crystal  space group  theory  remark  result
rhombohedral O4PuTh  R-3m  r2SCAN+U  -  Pu 5f electron count per atom (filled states) 4.7; band center ε_5f − E_VBM of occupied Pu states -1.26 eV; O 2p electron count per atom (filled states) 4.7; band center ε_2p − E_VBM of occupied O states -2.44 eV
orthorhombic CaMg2Pt  Pnma  r2SCAN  -  real part of the relative permittivity at 633 nm -11; ε″(633 nm) 12
Fr3RhCl6  C2/m  r2SCAN with spin–orbit coupling  -  SOC-corrected r2SCAN band gap 2.16 eV
chalcopyrite zinc tin phosphide  I-42d  r2SCAN  -  Vzz(Zn) -0.198 ×10²¹ V/m²; zinc electric field gradient (EFG) asymmetry parameter 0.00; size of the Zn NMR quadrupolar coupling CQ 0.583 MHz; highest zero-field quadrupole resonance frequency of the Zn nuclei 0.175 MHz; Vzz(Sn) 0.28 ×10²¹ V/m²; tin electric field gradient (EFG) asymmetry parameter 0.00
tetragonal Ge2InY5  I4/mcm  r2SCAN  -  plasma frequency ωp 1.92 eV; rms Fermi velocity ⟨v_F²⟩^(1/2) 2.77 ×10⁵ m/s; product of resistivity and mean free path 39.3 ×10⁻¹⁶ Ω m²; minimum unscreened plasma frequency 1.61 eV; largest intraband plasma frequency 2.06 eV; best-axis ρλ 35.2 ×10⁻¹⁶ Ω m²
AgAuCr2Se4  P-6m2  r2SCAN  -  B0 66 GPa
orthorhombic Ba3Pt4Sb4  Immm  r2SCAN+rVV10  -  ε″ (interband, 3 eV) 8.2; ε″ (interband, 5 eV) 6.9
Mg4Zn3  P6/mmm  r2SCAN  -  real part of the relative permittivity at 633 nm -35; ε″(633 nm) 24
tetragonal Al3Co2Ru  P4/mmm  r2SCAN  -  maximum ρλ over the transport axes 18.7 ×10⁻¹⁶ Ω m²
monoclinic CaF6Ru  C2/m  r2SCAN+rVV10  -  volume 13.1 Å^3/atom
tetragonal AsGeNi6  P4/mmm  r2SCAN  -  plasma frequency ωp 2.93 eV; rms Fermi velocity ⟨v_F²⟩^(1/2) 2.74 ×10⁵ m/s; product of resistivity and mean free path 16.8 ×10⁻¹⁶ Ω m²; minimum unscreened plasma frequency 2.63 eV; largest intraband plasma frequency 3.07 eV; best-axis ρλ 15.2 ×10⁻¹⁶ Ω m²
triclinic Ag2AuCl6Zn  P1  r2SCAN+rVV10  -  absolute local spin moment on Au including SOC 0.41 Bohr magnetons
Ru5Al4Ge  P4/mmm  r2SCAN  -  ⟨V_Bader⟩(Ru) 20.3 Å3; ⟨V_Bader⟩(Al) 5.0 Å3; ⟨V_Bader⟩(Ge) 11.6 Å3
tetragonal Bi4Pd  P4/nbm  r2SCAN+rVV10  -  ε″ (interband, 3 eV) 20; ε″ (interband, 5 eV) 5.1
cubic AuCu4Ho  F-43m  r2SCAN  metallic, and in good metals electrons carry most of the heat  K/G 2.95; longitudinal sound velocity 4.09 km/s; transverse wave speed cT 1.97 km/s; average sound velocity 2.22 km/s; TD 271 K; κL,min 0.75 W/(m·K)
trigonal BiCaO6Ru  P-31c  r2SCAN  -  enthalpy of formation -1.56 eV atom⁻¹
tetragonal AgPd2V  P4/mmm  r2SCAN  -  nearest-neighbour V–Pd distance 2.67 Å; NN Ag–Ag separation 2.81 Å
orthorhombic Au2Ga3Sc3  Cmcm  r2SCAN  -  real part of the relative permittivity at 633 nm -0.98; ε″(633 nm) 16
CeSbTe  P4/nmm  r2SCAN+rVV10  -  enthalpy of formation -1.39 eV atom⁻¹
tetragonal Ga2SnZn2  I4/mmm  r2SCAN  -  reflectivity at 450 nm 86 %; reflectivity at 550 nm 86 %; reflectivity at 633 nm 85 %; reflectivity at 650 nm 85 %
trigonal Ga2MgRh3  P-3m1  r2SCAN  -  D(EF) 0.21 per eV per atom
tetragonal ErGeTi  P4/nmm  r2SCAN  -  mean interband ε″ (800–2500 nm) 19
tetragonal AsRh2Te  P4mm  r2SCAN+rVV10  -  Rh 4d electron count per atom (filled states) 8.2; band center ε_4d − EF of occupied Rh states -3.32 eV; As 4s electron count per atom (filled states) 1.7; band center ε_4s − EF of occupied As states -11.46 eV; As 4p electron count per atom (filled states) 3.3; band center ε_4p − EF of occupied As states -4.04 eV
Ac2AlRhO6  Fm-3m  r2SCAN  -  Ac 5f electron count per atom (filled states) 0.4; band center ε_5f − E_VBM of occupied Ac states -3.63 eV; O 2p electron count per atom (filled states) 4.9; band center ε_2p − E_VBM of occupied O states -3.69 eV
MgPd2Al  P4/mmm  r2SCAN  -  Vzz(Mg) 0.03 ×10²¹ V/m²; Vzz(Pd) 2.36 ×10²¹ V/m²; palladium electric field gradient (EFG) asymmetry parameter 0.47; size of the Pd NMR quadrupolar coupling CQ 37.7 MHz; highest zero-field quadrupole resonance frequency of the Pd nuclei 10.9 MHz; Vzz(Al) 0.68 ×10²¹ V/m²
GdY2Mg3HgAl2  Amm2  r2SCAN  -  Gd-5d N(EF) per eV per Gd atom 0.66; Gd-4f N(EF) per eV per Gd atom 0.032; Y-4d N(EF) per eV per Y atom 0.68; Hg-5d N(EF) per eV per Hg atom 0.010; Al-3p N(EF) per eV per Al atom 0.53
KC3O4N5  P21/c  r2SCAN  -  mean Bader charge on potassium atoms 0.90 e; mean Bader charge on carbon atoms 0.74 e; mean Bader charge on oxygen atoms -0.50 e; mean Bader charge on nitrogen atoms -0.23 e
tetragonal Si4Tb2Ti3  P41212  r2SCAN  -  B0 118 GPa
triclinic K3Ge(OH)S3·H2O  P-1  r2SCAN  -  density of states effective mass for electrons 0.46 m_0; effective density of states for electrons at room temperature 7.9e+18 cm^-3; energy separation between the two lowest conduction bands 0.73 eV; hole eff. mass 7.8 m_0; hole density-of-states effective mass 9.0 m_0; VB effective density of states at room temperature 6.7e+20 cm^-3
monoclinic GePd2Sr2  C2/c  r2SCAN  -  reflectivity at 450 nm 46 %; reflectivity at 550 nm 54 %; reflectivity at 633 nm 56 %; reflectivity at 650 nm 56 %
triclinic IrNiO6Sr2  P1  GW (G0W0 from r2SCAN)  -  calculated bandgap 1.39 eV
monoclinic S8Zr5  C2/m  r2SCAN  -  ε″ (interband, 3 eV) 7.1; ε″ (interband, 5 eV) 6.4